Simulation summary

Crystal, Space group, Method, E_form [eV/atom]
tetragonal Al2SiAs2Se2, P-42m, r2SCAN+rVV10, -0.6
SrCa(O2)2, C2, DFT (r2SCAN), -2.1
MnSnGeO6, P-31c, r2SCAN+U, -1.9
cubic Na3Al3Te2O12, Ia-3d, DFT (r2SCAN), -2.2
MoTe3O9, P31c, r2SCAN+rVV10, -1.4
tetragonal PtAg4, I4/m, DFT (r2SCAN), 0.0
Si2(CN2)N2, Cc, r2SCAN+rVV10, -0.8
MgCdSb4, C2, r2SCAN+rVV10, -0.1